DFT (PBEsol) gives Ga4Al2P3As3 [P-4m2] (remark: doubtful) a static ε_r of 13.